Relaxed structures from a DFT study of Al on Si's site near the interface of SiO2 on the polar faces of Al0.25Ga0.75N

They can include metastable forms and reference structures, such as a clean host or a free molecule. Learned potentials proposed many of the starting structures, and made any amorphous part.

A periodic cell (Al21Ga59H6N75O73Si32, charge -1), relaxed in r2SCAN:
266
Lattice="11.4786 0 0 -0.4415 11.4701 0 0.8757 -0.6175 24.9292" pbc="T T T"
N 2.295 8.833 0.447
N 8.491 7.172 0.481
N 4.62 11.058 0.586
N 9.4 4.151 0.691
N 6.236 4.889 0.747
N 3.289 5.713 0.728
N 0.155 6.441 0.707
N 5.417 7.924 0.689
N 10.754 9.559 0.844
N 7.783 10.311 0.837
N 1.879 0.414 0.866
N 10.373 1.128 0.931
N 7.224 1.898 0.868
N 1.032 3.391 0.851
N 4.132 2.693 0.953
Ga 8.027 5.404 1.248
Ga 10.288 7.708 1.229
Ga 4.091 9.295 1.214
Ga 6.793 0.076 1.342
Ga 3.744 0.844 1.307
Ga 11.151 4.696 1.34
Ga 1.915 7.029 1.268
Ga 7.218 8.504 1.303
Al 1.052 10.064 1.278
Ga 9.013 2.386 1.406
Ga 2.784 3.97 1.43
Al 5.017 6.168 1.378
Al 9.483 10.849 1.43
Al 0.592 1.652 1.457
Ga 5.91 3.166 1.499
N 8.037 5.451 3.242
N 10.276 7.722 3.212
N 4.109 9.226 3.221
N 1.105 9.985 3.198
N 6.779 0.087 3.297
N 3.73 0.855 3.284
N 0.63 1.646 3.321
N 11.173 4.691 3.287
N 5.009 6.219 3.28
N 1.974 7.015 3.257
N 7.162 8.483 3.256
N 9.447 10.795 3.306
N 8.978 2.405 3.351
N 5.913 3.206 3.412
N 2.81 3.998 3.363
Ga 1.953 0.329 3.878
Ga 10.328 1.123 3.93
Ga 4.125 2.654 3.947
Ga 1.033 3.436 3.95
Ga 9.394 4.211 3.925
Al 6.323 4.978 3.921
Al 3.264 5.751 3.91
Ga 0.166 6.484 3.876
Ga 8.518 7.223 3.895
Al 5.427 7.989 3.867
Al 2.385 8.763 3.883
Ga 10.786 9.503 3.862
Ga 7.665 10.273 3.915
Ga 4.578 11.021 3.917
Ga 7.213 1.872 3.967
N 1.946 0.344 5.824
N 6.333 4.979 5.817
N 3.239 5.762 5.812
N 8.532 7.252 5.849
N 5.421 8.032 5.78
N 2.412 8.745 5.809
N 10.785 9.517 5.811
N 10.328 1.116 5.865
N 7.199 1.842 5.903
N 4.122 2.655 5.886
N 1.001 3.449 5.88
N 9.45 4.22 5.872
N 0.193 6.457 5.85
N 7.631 10.313 5.873
N 4.607 11.012 5.884
Al 1.935 6.991 6.425
Al 6.774 0.091 6.488
Ga 3.708 0.845 6.482
Ga 0.626 1.627 6.478
Ga 8.99 2.402 6.459
Ga 5.906 3.191 6.491
Ga 2.788 3.965 6.461
Al 11.191 4.704 6.458
Ga 8.088 5.469 6.521
Ga 5.018 6.252 6.508
Ga 10.313 7.75 6.466
Ga 7.184 8.512 6.502
Al 4.148 9.26 6.457
Ga 1.065 10.037 6.465
Ga 9.441 10.784 6.452
N 11.196 4.678 8.341
N 1.941 6.972 8.322
N 6.774 0.112 8.382
N 3.686 0.894 8.434
N 0.665 1.584 8.419
N 8.99 2.391 8.376
N 5.879 3.234 8.443
N 2.822 3.927 8.394
N 10.291 7.781 8.412
N 4.188 9.239 8.37
N 1.081 10.102 8.429
N 9.454 10.772 8.385
N 8.049 5.451 8.471
N 5.072 6.253 8.502
N 7.146 8.488 8.465
Al 4.13 2.684 8.947
Ga 2.391 8.765 8.937
Ga 10.323 1.106 8.98
Ga 7.221 1.915 9.03
Ga 1.042 3.399 9.047
Ga 9.431 4.172 9.028
Ga 3.281 5.696 9.04
Ga 0.133 6.474 8.954
Ga 7.676 10.289 9.013
Ga 4.573 11.051 9.038
Al 1.975 0.378 9.062
Al 6.335 4.957 9.141
Ga 8.53 7.247 9.113
Ga 10.792 9.548 9.097
Al 5.434 8.017 9.158
N 4.104 2.74 10.778
N 10.317 1.124 10.876
N 9.45 4.109 10.934
N 0.168 6.501 10.873
N 2.375 8.694 10.873
N 7.716 10.298 10.925
N 2.017 0.403 11.006
N 7.271 1.922 10.978
N 1.005 3.318 10.99
N 3.214 5.732 11.02
N 8.553 7.251 11.05
N 4.548 11.032 11.02
N 6.335 4.939 11.097
N 5.357 8.09 11.144
N 10.846 9.591 11.092
Al 1.887 6.962 11.222
Ga 6.813 0.119 11.529
Ga 3.833 1.02 11.543
Ga 11.211 4.683 11.544
Al 0.565 1.544 11.568
Al 9.04 2.372 11.563
Ga 5.836 3.09 11.591
Ga 1.198 10.071 11.608
Ga 9.452 10.845 11.578
Ga 2.764 3.899 11.659
Ga 8.181 5.414 11.68
Ga 7.235 8.548 11.692
Al 3.959 9.349 11.671
Ga 4.991 6.223 11.8
Ga 10.345 7.748 11.764
O 5.078 1.948 13.016
O 2.679 9.794 13.116
O 11.724 0.921 13.167
O 9.331 2.115 13.245
H 2.828 3.79 13.173
O 6.958 -0.077 13.295
O 11.421 5.186 13.265
H 10.543 7.869 13.278
O 8.74 5.27 13.378
O 7.543 8.908 13.458
O 5.005 6.038 13.615
O 9.104 11.028 13.723
Si 10.32 1.08 13.978
Si 7.519 10.402 14.05
Si 10.119 5.226 14.22
O 3.254 7.688 14.533
Si 5.225 2.268 14.638
O 6.384 3.414 14.731
Si 3.014 9.273 14.682
Si 4.14 6.365 14.94
O 4.423 10.003 14.913
O 3.746 2.708 15.112
O 10.195 3.951 15.182
O 3.014 5.225 15.223
O 10.127 6.521 15.223
O 5.607 0.993 15.542
O 10.662 1.431 15.501
O 1.178 3.212 15.583
O 6.942 10.47 15.568
Si 2.69 3.733 15.784
O 1.913 9.524 15.836
O 7.75 5.596 15.868
Si 5.391 10.902 15.86
Si 11.101 2.938 16.049
Si 7.145 4.052 16.063
Si 8.951 6.633 16.323
O 5.022 6.652 16.3
O 8.664 8.242 16.541
O 10.934 9.635 16.643
O 8.127 3.009 16.717
O 5.883 4.315 17.07
Si 0.972 9.365 17.174
O 4.894 10.554 17.347
O 2.957 3.754 17.358
Si 9.496 9.359 17.385
O 10.77 3.068 17.593
Si 5.58 5.803 17.617
O 8.611 10.674 17.697
O 9.433 6.154 17.789
O 1.088 7.895 17.9
Al 9.103 2.964 18.184
O 1.441 10.5 18.257
O 6.876 6.352 18.457
Si 3.138 4.591 18.703
O 4.358 5.657 18.665
O 9.985 8.884 18.868
Si 4.945 10.968 18.912
Si 8.491 -0.018 19.048
O 8.921 1.486 19.043
O 1.825 5.498 18.963
Si 8.361 5.792 18.971
O 4.521 0.864 19.117
O 6.907 -0.196 19.229
O 8.453 4.232 19.222
Si 1.355 7.011 19.264
Si 1.68 -0.37 19.766
O 3.447 3.423 19.77
O 4.4 9.686 19.772
O 2.13 1.172 19.954
Si 3.615 1.845 20.051
O 2.542 7.78 20.052
O 11.543 6.785 20.239
Si 10.003 9.81 20.211
O 11.181 10.915 20.192
O 8.83 6.635 20.293
O 8.639 10.627 20.339
Si 3.228 9.083 20.712
O 2.121 10.257 20.834
Si 10.179 7.113 21.036
O 10.199 8.703 21.357
O 4.347 1.893 21.494
O 5.778 -0.269 22.082
O 3.631 8.648 22.24
O 10.094 6.424 22.548
Si 5.25 1.155 22.581
O 6.145 8.63 23.168
O 5.338 4.159 23.251
O 11.488 4.256 23.296
O 1.537 7.315 23.256
O 6.453 1.921 23.369
O 10.186 1.903 23.398
O 8.78 4.099 23.397
O 2.746 4.701 23.352
O 7.394 6.243 23.4
O 1.549 0.881 23.503
O 4.682 6.594 23.54
O 8.739 8.32 23.547
Si 2.69 8.378 23.546
Ga 6.019 10.37 23.515
O 8.204 -0.568 23.576
O 10.343 10.341 23.631
O 4.132 0.657 23.734
Ga 7.018 3.703 23.715
Ga 1.18 5.571 23.674
Si 8.957 6.731 23.658
O 2.002 9.863 23.682
Si 10.207 3.451 23.8
Si 6.149 7.226 23.839
Ga 11.283 0.586 23.872
Si 4.199 5.066 23.853
Si 2.721 -0.054 24.032
Si 8.867 9.845 23.99
H 8.064 1.255 24.771
H 1.936 2.764 24.754
H 11.575 9.032 24.751
H 5.099 2.118 24.868

A periodic cell (Al21Ga59H6N75O73Si32, net moment 1 μB), relaxed in r2SCAN:
266
Lattice="11.4786 0 0 -0.4415 11.4701 0 0.8757 -0.6175 24.9292" pbc="T T T"
N 8.494 7.166 0.482
N 2.298 8.825 0.452
N 4.621 11.052 0.59
N 9.404 4.145 0.693
N 3.292 5.704 0.732
N 0.159 6.434 0.713
N 5.419 7.918 0.693
N 6.24 4.882 0.753
N 10.756 9.552 0.848
N 7.783 10.306 0.843
N 1.882 0.406 0.87
N 10.374 1.122 0.938
N 7.226 1.89 0.873
N 1.034 3.383 0.857
N 4.134 2.685 0.96
Ga 10.291 7.701 1.233
Ga 4.093 9.288 1.218
Ga 6.793 0.069 1.349
Ga 3.745 0.836 1.314
Ga 11.154 4.688 1.346
Ga 8.031 5.397 1.253
Ga 1.919 7.021 1.274
Ga 7.22 8.498 1.307
Al 1.053 10.056 1.283
Ga 9.014 2.381 1.412
Ga 2.786 3.962 1.435
Al 5.019 6.16 1.383
Al 9.485 10.842 1.434
Al 0.594 1.644 1.463
Ga 5.912 3.158 1.504
N 8.038 5.44 3.248
N 10.277 7.71 3.217
N 4.109 9.215 3.227
N 1.105 9.973 3.204
N 6.779 0.076 3.304
N 3.73 0.843 3.291
N 0.63 1.634 3.328
N 11.173 4.679 3.294
N 5.009 6.207 3.286
N 1.974 7.003 3.265
N 7.163 8.472 3.26
N 9.448 10.783 3.312
N 8.978 2.394 3.357
N 5.913 3.194 3.418
N 2.81 3.986 3.37
Ga 1.953 0.317 3.881
Ga 10.328 1.111 3.933
Ga 4.125 2.642 3.949
Ga 9.394 4.2 3.93
Al 6.324 4.965 3.924
Al 3.264 5.738 3.915
Ga 0.166 6.472 3.88
Ga 8.519 7.212 3.898
Al 5.428 7.977 3.868
Al 2.385 8.75 3.887
Ga 10.785 9.49 3.865
Ga 7.665 10.261 3.917
Ga 4.578 11.009 3.919
Ga 7.213 1.861 3.97
Ga 1.033 3.425 3.953
N 1.943 0.328 5.829
N 6.332 4.963 5.823
N 3.236 5.746 5.821
N 5.421 8.016 5.784
N 2.409 8.726 5.818
N 10.781 9.498 5.818
N 10.325 1.099 5.87
N 7.197 1.826 5.909
N 4.12 2.638 5.891
N 0.999 3.433 5.887
N 9.448 4.204 5.88
N 0.191 6.439 5.86
N 8.531 7.235 5.857
N 7.63 10.297 5.878
N 4.605 10.996 5.889
Al 1.93 6.972 6.431
Al 6.772 0.075 6.486
Ga 3.706 0.828 6.48
Ga 0.622 1.61 6.476
Ga 8.988 2.386 6.46
Ga 5.904 3.175 6.49
Ga 2.786 3.947 6.46
Al 11.188 4.686 6.462
Ga 8.087 5.452 6.523
Ga 5.017 6.237 6.505
Ga 10.311 7.731 6.47
Ga 7.183 8.495 6.501
Al 4.147 9.244 6.455
Ga 1.061 10.019 6.46
Ga 9.438 10.767 6.453
N 1.932 6.947 8.34
N 6.772 0.093 8.385
N 3.681 0.871 8.438
N 0.658 1.563 8.422
N 8.987 2.372 8.382
N 5.874 3.214 8.447
N 2.818 3.905 8.398
N 11.19 4.654 8.352
N 10.289 7.755 8.427
N 4.186 9.219 8.372
N 1.074 10.079 8.429
N 9.45 10.751 8.393
N 8.045 5.431 8.48
N 5.069 6.234 8.503
N 7.143 8.467 8.47
Al 4.126 2.661 8.943
Ga 2.388 8.748 8.927
Al 1.965 0.354 9.05
Ga 10.318 1.087 8.979
Ga 7.218 1.895 9.027
Ga 1.04 3.375 9.043
Ga 9.423 4.15 9.029
Ga 3.284 5.67 9.034
Ga 0.125 6.444 8.964
Ga 7.67 10.268 9.01
Ga 4.572 11.03 9.029
Al 6.328 4.937 9.135
Ga 8.522 7.227 9.115
Ga 10.789 9.524 9.089
Al 5.431 7.996 9.155
N 4.097 2.711 10.782
N 10.311 1.101 10.883
N 9.44 4.088 10.947
N 0.165 6.46 10.906
N 2.369 8.673 10.865
N 7.706 10.275 10.929
N 2 0.373 10.996
N 7.269 1.902 10.977
N 1.002 3.291 10.994
N 3.215 5.704 11.022
N 4.545 11.011 11.022
N 6.325 4.918 11.096
N 8.544 7.228 11.062
N 5.352 8.069 11.149
N 10.84 9.56 11.096
Al 1.893 6.939 11.193
Ga 6.807 0.101 11.529
Ga 3.809 0.983 11.498
Ga 11.205 4.639 11.536
Al 0.562 1.516 11.565
Al 9.033 2.346 11.568
Ga 5.834 3.069 11.582
Ga 1.192 10.042 11.602
Ga 9.444 10.817 11.554
Ga 2.763 3.874 11.656
Ga 8.162 5.392 11.663
Ga 7.224 8.53 11.7
Al 3.952 9.326 11.66
Ga 4.986 6.204 11.796
Ga 10.335 7.73 11.758
O 5.111 1.985 13.036
O 2.656 9.781 13.101
O 11.732 0.91 13.177
H 2.802 3.769 13.175
O 6.972 -0.064 13.298
O 9.34 2.11 13.259
O 11.366 5.067 13.309
H 10.538 7.808 13.276
O 8.679 5.234 13.396
O 7.528 8.903 13.47
O 5.004 6.029 13.62
O 9.104 11.014 13.753
Si 10.324 1.054 13.973
Si 7.512 10.399 14.058
Si 10.05 5.221 14.222
Si 5.248 2.313 14.638
O 3.318 7.741 14.562
O 6.404 3.487 14.725
Si 3.02 9.319 14.672
Si 4.14 6.381 14.935
O 4.392 10.127 14.869
O 3.776 2.761 15.131
O 10.131 3.93 15.228
O 2.979 5.268 15.204
O 10.121 6.513 15.213
O 10.669 1.429 15.502
O 1.171 3.247 15.545
O 5.678 1.073 15.573
O 6.92 10.477 15.574
Si 2.69 3.775 15.769
O 7.708 5.751 15.812
O 1.928 9.549 15.836
Si 5.382 10.957 15.852
Si 7.147 4.218 15.977
Si 11.136 2.906 16.053
O 5.021 6.601 16.312
Si 8.949 6.734 16.299
O 8.7 8.335 16.491
O 8.298 3.252 16.62
O 10.97 9.699 16.646
O 5.987 4.319 17.11
Si 1.002 9.4 17.18
O 2.933 3.794 17.345
O 4.848 10.587 17.322
Si 9.526 9.441 17.364
O 10.831 3.068 17.601
O 8.643 10.761 17.649
Si 5.581 5.809 17.651
O 9.402 6.215 17.756
O 1.086 7.926 17.901
Al 9.19 3.059 18.218
O 1.48 10.526 18.264
O 6.867 6.396 18.469
Si 3.112 4.6 18.714
O 4.366 5.63 18.684
O 8.799 1.565 18.933
O 9.953 8.939 18.852
Si 4.924 10.978 18.895
Si 8.47 0.027 18.996
O 1.812 5.524 18.962
Si 8.361 5.87 18.969
O 4.531 0.888 19.117
O 6.903 -0.22 19.176
O 8.478 4.301 19.204
Si 1.355 7.044 19.268
Si 1.7 -0.359 19.778
O 3.423 3.426 19.765
O 4.392 9.7 19.761
O 2.143 1.18 19.975
O 2.558 7.79 20.044
Si 3.624 1.856 20.068
O 11.534 6.841 20.233
Si 9.994 9.866 20.197
O 11.192 10.943 20.171
O 8.831 6.693 20.283
O 8.659 10.739 20.299
Si 3.236 9.09 20.723
O 2.119 10.255 20.847
Si 10.178 7.164 21.048
O 10.164 8.758 21.345
O 4.37 1.914 21.497
O 5.783 -0.266 22.081
O 3.641 8.646 22.242
O 10.09 6.449 22.537
Si 5.258 1.157 22.59
O 6.145 8.627 23.17
O 5.346 4.161 23.251
O 11.48 4.272 23.291
O 1.549 7.307 23.251
O 6.46 1.919 23.378
O 10.199 1.907 23.39
O 8.784 4.102 23.395
O 2.752 4.69 23.353
O 7.395 6.242 23.399
O 1.551 0.872 23.503
O 4.68 6.591 23.545
Ga 6.019 10.367 23.52
O 8.205 -0.572 23.573
O 8.739 8.32 23.551
Si 2.7 8.371 23.553
O 10.343 10.341 23.636
O 4.132 0.657 23.73
Ga 7.024 3.703 23.727
Ga 1.191 5.566 23.684
Si 8.956 6.731 23.663
O 2.012 9.856 23.683
Si 10.211 3.453 23.802
Si 6.148 7.223 23.843
Ga 11.285 0.585 23.883
Si 4.204 5.059 23.857
Si 2.724 -0.059 24.036
Si 8.867 9.844 23.997
H 8.065 1.247 24.776
H 1.94 2.755 24.76
H 11.577 9.026 24.756
H 5.099 2.111 24.875

A periodic cell (Al21Ga59H6N75O73Si32, charge +1), relaxed in r2SCAN:
266
Lattice="11.4786 0 0 -0.4415 11.4701 0 0.8757 -0.6175 24.9292" pbc="T T T"
N 2.303 8.825 0.449
N 8.499 7.165 0.482
N 4.628 11.052 0.594
N 9.409 4.145 0.696
N 3.3 5.704 0.732
N 0.165 6.433 0.713
N 5.423 7.919 0.691
N 6.246 4.884 0.753
N 7.789 10.305 0.843
N 1.889 0.405 0.871
N 10.38 1.12 0.938
N 7.232 1.891 0.874
N 1.04 3.383 0.859
N 10.761 9.551 0.85
N 4.138 2.683 0.955
Ga 10.296 7.7 1.231
Ga 4.097 9.287 1.218
Ga 3.751 0.835 1.316
Ga 11.161 4.688 1.346
Ga 8.039 5.398 1.254
Ga 1.924 7.022 1.272
Ga 7.225 8.498 1.305
Al 1.058 10.054 1.282
Ga 6.801 0.069 1.351
Ga 9.022 2.38 1.411
Ga 2.791 3.962 1.435
Al 5.024 6.163 1.384
Al 9.49 10.841 1.435
Al 0.601 1.644 1.462
Ga 5.917 3.158 1.5
N 8.045 5.443 3.25
N 10.283 7.714 3.218
N 4.115 9.219 3.227
N 1.111 9.977 3.205
N 6.785 0.079 3.306
N 3.736 0.847 3.292
N 0.636 1.637 3.33
N 11.18 4.683 3.296
N 5.016 6.211 3.287
N 1.981 7.007 3.265
N 7.17 8.475 3.261
N 9.454 10.786 3.314
N 8.985 2.397 3.36
N 5.919 3.198 3.416
N 2.818 3.99 3.371
Ga 1.96 0.319 3.881
Ga 10.335 1.113 3.933
Ga 4.132 2.646 3.949
Ga 9.402 4.203 3.928
Al 6.33 4.969 3.924
Al 3.271 5.743 3.913
Ga 0.174 6.477 3.878
Ga 8.526 7.216 3.896
Al 5.434 7.982 3.869
Al 2.392 8.754 3.886
Ga 10.793 9.493 3.864
Ga 7.672 10.264 3.917
Ga 4.584 11.012 3.919
Ga 7.22 1.864 3.969
Ga 1.041 3.428 3.953
N 1.95 0.337 5.831
N 6.338 4.97 5.825
N 3.243 5.755 5.822
N 5.427 8.024 5.787
N 2.415 8.737 5.82
N 10.788 9.509 5.82
N 10.331 1.107 5.873
N 7.204 1.834 5.91
N 4.127 2.647 5.892
N 1.006 3.442 5.889
N 9.455 4.212 5.883
N 0.197 6.451 5.861
N 8.538 7.243 5.858
N 7.636 10.304 5.881
N 4.611 11.005 5.891
Al 1.939 6.983 6.429
Al 6.777 0.082 6.487
Ga 3.713 0.837 6.481
Ga 0.63 1.619 6.477
Ga 8.993 2.394 6.46
Ga 5.91 3.183 6.49
Ga 2.795 3.957 6.457
Al 11.196 4.697 6.459
Ga 8.092 5.46 6.519
Ga 5.023 6.245 6.505
Ga 10.318 7.741 6.465
Ga 7.187 8.503 6.5
Al 4.152 9.253 6.457
Ga 1.069 10.029 6.463
Ga 9.444 10.775 6.453
N 1.94 6.963 8.34
N 6.778 0.104 8.388
N 3.688 0.887 8.439
N 0.664 1.577 8.424
N 8.993 2.384 8.385
N 5.881 3.225 8.449
N 2.823 3.92 8.399
N 11.198 4.673 8.352
N 10.294 7.775 8.426
N 4.191 9.231 8.376
N 1.081 10.095 8.435
N 9.456 10.765 8.395
N 8.051 5.444 8.479
N 5.074 6.246 8.508
N 7.149 8.48 8.473
Al 4.132 2.674 8.943
Ga 2.395 8.763 8.937
Ga 10.327 1.099 8.983
Ga 7.223 1.905 9.028
Ga 1.048 3.387 9.036
Ga 9.431 4.165 9.025
Ga 3.288 5.687 9.037
Ga 0.137 6.464 8.954
Ga 7.677 10.282 9.014
Ga 4.574 11.043 9.034
Al 1.976 0.37 9.06
Al 6.333 4.949 9.136
Ga 8.53 7.24 9.109
Ga 10.799 9.542 9.095
Al 5.434 8.009 9.159
N 4.095 2.738 10.784
N 10.313 1.119 10.886
N 9.453 4.103 10.944
N 0.161 6.502 10.894
N 2.375 8.694 10.876
N 7.713 10.291 10.931
N 2.01 0.402 11.007
N 7.271 1.916 10.98
N 0.999 3.314 10.988
N 3.213 5.725 11.028
N 4.547 11.029 11.02
N 6.333 4.932 11.102
N 8.547 7.247 11.058
N 10.847 9.589 11.108
Al 1.893 6.964 11.216
N 5.356 8.084 11.153
Ga 6.804 0.114 11.53
Ga 3.824 1.009 11.535
Ga 11.214 4.672 11.533
Al 0.564 1.537 11.572
Al 9.032 2.363 11.575
Ga 5.835 3.082 11.587
Ga 2.765 3.898 11.644
Ga 1.206 10.072 11.621
Ga 9.442 10.838 11.581
Ga 8.163 5.412 11.668
Ga 10.335 7.753 11.75
Ga 7.223 8.547 11.701
Al 3.958 9.349 11.67
Ga 4.988 6.223 11.806
O 5.082 1.947 13.013
O 2.663 9.818 13.109
O 11.726 0.93 13.18
H 2.764 3.778 13.172
O 6.96 -0.074 13.296
O 9.335 2.131 13.261
O 11.417 5.142 13.274
H 10.492 7.863 13.282
O 8.744 5.241 13.373
O 7.547 8.91 13.466
O 5.002 6.032 13.622
O 9.101 11.032 13.736
Si 10.318 1.077 13.979
Si 7.515 10.405 14.059
Si 10.12 5.224 14.222
O 3.251 7.708 14.5
Si 5.227 2.272 14.626
O 6.394 3.425 14.708
Si 3.004 9.293 14.67
Si 4.118 6.384 14.929
O 4.412 10.028 14.899
O 3.755 2.739 15.098
O 10.195 3.972 15.225
O 2.989 5.245 15.211
O 10.123 6.534 15.201
O 5.615 1.015 15.549
O 10.65 1.442 15.508
O 1.185 3.215 15.587
O 6.93 10.477 15.574
Si 2.698 3.752 15.785
O 7.729 5.653 15.8
O 1.909 9.53 15.829
Si 5.378 10.914 15.858
Si 11.124 2.925 16.046
Si 7.117 4.121 16.013
O 4.987 6.675 16.3
Si 8.931 6.674 16.293
O 8.666 8.275 16.512
O 10.938 9.661 16.638
O 8.127 3.116 16.718
O 5.87 4.355 17.033
Si 0.976 9.38 17.171
O 4.875 10.563 17.341
O 2.965 3.771 17.355
Si 9.501 9.389 17.369
O 10.766 3.074 17.596
Si 5.545 5.834 17.615
O 9.401 6.15 17.747
O 8.613 10.71 17.67
O 1.074 7.909 17.894
Al 9.099 3.003 18.188
O 1.447 10.513 18.251
O 6.863 6.373 18.429
Si 3.121 4.601 18.713
O 4.352 5.659 18.678
O 1.809 5.511 18.947
O 9.949 8.896 18.853
Si 4.92 10.987 18.904
Si 8.476 -0.015 19.026
O 8.895 1.508 19.005
Si 8.342 5.833 18.954
O 4.508 0.888 19.104
O 6.893 -0.158 19.199
O 8.424 4.26 19.209
Si 1.351 7.029 19.259
Si 1.674 -0.367 19.763
O 3.422 3.432 19.777
O 4.397 9.713 19.781
O 2.115 1.177 19.95
O 2.549 7.79 20.036
Si 3.596 1.854 20.053
O 11.535 6.809 20.228
Si 9.988 9.821 20.2
O 11.168 10.919 20.165
O 8.83 6.647 20.27
O 8.628 10.656 20.317
Si 3.223 9.09 20.716
O 2.106 10.257 20.832
Si 10.178 7.125 21.038
O 10.17 8.716 21.347
O 4.335 1.884 21.49
O 5.827 -0.251 22.079
O 3.632 8.655 22.239
O 10.083 6.424 22.534
Si 5.243 1.156 22.578
O 5.352 4.156 23.246
O 1.552 7.298 23.249
O 6.139 8.627 23.168
O 11.492 4.259 23.294
O 6.439 1.939 23.36
O 10.195 1.899 23.401
O 8.795 4.1 23.394
O 2.757 4.678 23.357
O 7.397 6.236 23.401
O 1.558 0.876 23.508
O 4.689 6.582 23.536
Si 2.694 8.37 23.55
Ga 6.024 10.363 23.535
O 8.209 -0.573 23.577
O 8.738 8.315 23.55
O 10.348 10.337 23.632
O 4.144 0.622 23.721
Ga 7.037 3.729 23.727
Ga 1.196 5.558 23.682
Si 8.96 6.726 23.662
O 1.997 9.85 23.686
Si 10.219 3.447 23.804
Si 6.152 7.223 23.841
Ga 11.291 0.581 23.879
Si 4.205 5.056 23.86
Si 2.722 -0.068 24.037
Si 8.873 9.84 23.996
H 8.084 1.245 24.777
H 1.944 2.756 24.762
H 11.582 9.026 24.758
H 5.101 2.109 24.87
